Calculated properties

interstitial N at the metastable form of the coincidence interface of Al-terminated θ-CuAl2(001) with Ta-terminated WC-type TaN(0001), 1 solute per 1.08 nm², 3:15 surface unit cell match, twist angle 15°, TaN strain 0.1% and -3.7%
functional: DFT-r2SCAN
remark: not checked against measurements; an idealized interface, with no sites tried inside the TaN; the clean interface may be only metastable; the host has moments that may be an artifact; the conductor would break within itself first; the fracture surfaces are metastable
energy to move a solute from an interstitial site in bulk CuAl₂ to the CuAl₂ fracture surface (negative if bound): -0.14 eV